DFT results

[DFT-HSE06] Bi1 H1 Sr1 Zn1 (P3m1, trigonal), (11-20) facet, 11.2 Å film: surface energy = 0.52 J/m²
[DFT-PBEsol] Ba2CaNbO6 (C2/m), (010) surface, 11.9 Å film: surface energy = 0.93 J/m²
[HSEsol] In3 Ni1 Pd2 (P4/mmm, tetragonal): density of states within about 0.4 eV of the Fermi level = 0.273 states/eV per atom
[TM] Ag1 Pd1 (P-6m2, hexagonal), Ag_Pd⁰, 36-atom cell, Pd-rich (remark: doubtful: it includes the strain energy of another functional's geometry): formation energy = 0.06 eV
[DFT-PBEsol] YCuP (I41md), (110) surface, 4.1 Å film: work function = 3.27 eV
[r2SCAN+D3(BJ)] Mo2 S8 Ti1 W1 (Pmm2, orthorhombic), V_Mo⁰ (site 1 of 2), 24-atom cell: mean outward shift of the defect site's first shell of neighbours = 0.040 Å, largest shift of a host atom = 0.103 Å
[DFT (LDA)] ordered Ge₀.₇₅Si₀.₂₅ (P2₁/m, monoclinic), As_Ge (site 4 of 6), 1 in 24: theoretical gap between filled and empty levels = 0.000 eV
[DFT-HSE06] B1 N3 Zn3 (P4/mmm, tetragonal): theoretical band gap = 0.00 eV
[DFT-r2SCAN] V8Pt (I4/mmm), (101) surface, 8.6 Å film: density of states within about 0.2 eV of the Fermi level = 1.088 states/eV per atom
[DFT (LDA)] As2 Ga1 In5 Sb4 (Pm, monoclinic), V_In⁰ (site 2 of 5), 24-atom cell: density of states within about 0.4 eV of the Fermi level = 0.449 states/eV per atom
[DFT-r2SCAN] Co1 Cu5 Ni2 (Pm, monoclinic), V_Ni⁰ (next to 1 Co, 7 Cu and 4 Ni), 32-atom cell: mean outward shift of the defect site's first shell of neighbours = -0.017 Å, largest shift of a host atom = 0.056 Å
[optB88-vdW] Ag1 S3 Ta1 (Cmcm, orthorhombic), Au_Ag, 1 in 6: density of states within about 0.4 eV of the Fermi level = 0.054 states/eV per atom
[PET-MAD-S 1.6 (machine-learned potential)] Rh2Sn3 (P63/mmc): elastic constant C44 = 62.22 GPa, Poisson's ratio (Hill average) = 0.339, longitudinal speed of sound in a polycrystal = 4.245 km/s, transverse speed of sound in a polycrystal = 2.095 km/s, elastic Debye temperature = 256.1 K
[PET-OMAD-S (machine-learned potential)] As2 Hg1 K2 Na2 (R-3m, rhombohedral), (11-20) facet, 10.6 Å film: surface energy = 0.26 J/m²
[DFT-PBEsol] C5 Hf1 W1 Zr3 (R3m, rhombohedral), Nb_Hf, 1 in 4 (remark: doubtful: the cells may differ in a second way, such as a distortion that only some of them made, so their differences needn't come from the stated change): substitution energy = 0.70 eV
[DFT-PBEsol] NbV5IrAu (Pmm2): formation energy = -0.26 eV per atom
[DFT-r2SCAN] YAgS2 (P2/m), (100) surface, 19.4 Å film: ionization potential = 5.17 eV
[HLE17] fergusonite LaNbO₄ (C2/c, monoclinic), (110) facet, 4.9 Å film: electron affinity = 5.46 eV
[DFT-PBEsol] Cu1 Li5 O4 (C2/m, monoclinic), (100) facet, 8.9 Å film: theoretical smallest direct gap = 0.798 eV
[PET-OMat-S (machine-learned potential)] As1 Sc2 Te1 (R-3m, rhombohedral), Cl_Te, 1 in 7: substitution energy = -0.34 eV
[HISS] Mo1 Se4 Ta1 (Pmma, orthorhombic), freestanding sheet, 3 layers: theoretical band gap = 0.00 eV
[TM] Br1 C1 Cl1 N2 Sr2 (Cm, monoclinic) (remark: doubtful: it includes the strain energy of another functional's geometry): formation energy = -1.62 eV per atom
[SG4] SnGe7 (P-4m2), neutral Ge vacancy (site 3 of 4), 32-atom cell, Ge-rich (remark: doubtful: it includes the strain energy of another functional's geometry): formation energy = 2.25 eV
[DFT-PBEsol] K2Sn3Te5 (C2/m), (100) surface, 20.4 Å film: surface energy = 0.14 J/m²
[r2SCAN+SOC] Ge6 Hf2 Ta1 (C222, orthorhombic), (001) facet, 20.7 Å film: work function = 3.87 eV
[PBEsol+DMFT] Fe3In (P63/mmc): largest lasting moment of a d shell in the paramagnet = 1.981 μB, largest instantaneous moment of a d shell = 2.443 μB
[r2SCAN+SOC] In1 Nb1 O4 (P2/c, monoclinic), (010) facet, 11.6 Å film: theoretical smallest direct gap = 3.781 eV
[DFT (LDA)] As2 In4 N1 P1 (P-42m, tetragonal), Si_As, 1 in 8: substitution energy = 1.43 eV
[DFT-r2SCAN] Cu2 Nb1 (P6₃/mmc, hexagonal), Cu_Nb⁰, 36-atom cell: density of states within about 0.4 eV of the Fermi level = 0.972 states/eV per atom
[DFT-HSE06] Cd1 O1 (I4/mcm, tetragonal), (100) facet, 7.6 Å film: mean distance to the nearest neighbour = 2.151 Å, distance between the film's outermost nuclei = 5.277 Å, shortest distance between two atoms = 2.138 Å
[PET-OMat-S (machine-learned potential)] FePdNi2Pt (P1): volume = 13.0 Å³ per atom
[DFT (LDA)] alpha-quartz GeO2 (P3121), Fe substituting for Ge, 1 in 9 (remark: doubtful: it includes the strain energy of another functional's geometry): substitution energy = 2.83 eV